Calculated properties

DFT-r2SCAN run on cuprite (cuprous oxide), Na–Mg defect pair (NaCu–MgCu), charge +1, atom: Cu with 2 O at 1.98 to 1.99 Å, 1 Cu at 2.37 Å and 1 Na at 2.57 Å, 2.6 Å from the defect finished: QTAIM atomic charge of Cu in the ground state = 0.46 e, Δq_Bader(Cu) relative to the pristine bulk = -0.09 e